Computed values

formula & space group & functional & result \\
\hline
tetragonal Al$_{2}$AsSb & P$\bar{4}$m2, No. 115 & r2SCAN+rVV10 & density 4.03 g/cm³; energy above competing phases 37 meV/atom; cohesive energy 3.72 eV/atom \\
orthorhombic GaH$_{2}$Tb & Cmcm, No. 63 & r2SCAN & density 7.96 g/cm³; states at Fermi level 0.104 per eV per atom \\
Be2SiTe4 & I-4 & r2SCAN+rVV10 & density 5.09 g/cm³; energy above competing phases 40 meV/atom; cohesive energy 3.49 eV/atom \\
cubic Hf$_{6}$MgN$_{8}$ & Fm$\bar{3}$m, No. 225 & r2SCAN & density 11.33 g/cm³; energy above competing phases 73 meV/atom; states at Fermi level 0.12 per eV per atom \\
triclinic Bi$_{2}$Ca$_{2}$O$_{12}$Ta$_{2}$Ti & P1, No. 1 & r2SCAN & density 7.47 g/cm³; energy above competing phases 8 meV/atom; cohesive energy 6.16 eV/atom \\
rhombohedral B$_{2}$LuO$_{6}$V & R$\bar{3}$, No. 148 & r2SCAN & density 5.66 g/cm³; energy above competing phases 17 meV/atom; cohesive energy 6.81 eV/atom \\
tetragonal Al$_{2}$GaInS$_{4}$ & I422, No. 97 & r2SCAN & density 3.42 g/cm³; energy above competing phases 116 meV/atom; cohesive energy 3.90 eV/atom \\
trigonal LiS$_{2}$Sc & P3m1, No. 156 & r2SCAN+rVV10 & density 2.49 g/cm³; energy above competing phases 43 meV/atom; cohesive energy 5.00 eV/atom \\